Hf₅RhSb₂ (space group I4/mcm); DFT (r2SCAN); Vzz(Rh): -1.22 ×10²¹ V/m²; Rh-site field-gradient asymmetry parameter: 0.00; Vzz(Sb): 15.1 ×10²¹ V/m²; Sb-site field-gradient asymmetry parameter: 0.62; magnitude of the Sb quadrupole coupling constant: 198 MHz; position of the highest-frequency peak in the antimony NQR spectrum: 55.7 MHz